{"formula": "AgAu3O6", "sg": "No. 1", "case": "wavelength: 2090", "xc": "crystal optics for second-harmonic generation (r²SCAN+rVV10's bands, shifted to HSE06's gap)", "walk-off angle ρ for the best phase-matched direction at 2090 nm [degrees]": 10.5, "birefringence at 2090 nm": 0.682, "minimum phase-matchable second-harmonic wavelength λ_SH [nm]": 701}